DFT results

1. rhombohedral TaLiO₃, Ag interstitial migration, 2+ charge state, unpaired electrons: 1: RPA+ on r²SCAN's orbitals (remark: this method missed its lab check) migration barrier in the (0 0 1) plane 1.70 eV
2. zinc-blende BN, Be interstitial migration, 2+ charge state: RPA+ on r²SCAN's orbitals (remark: this method missed its lab check) E_m (3D) 1.97 eV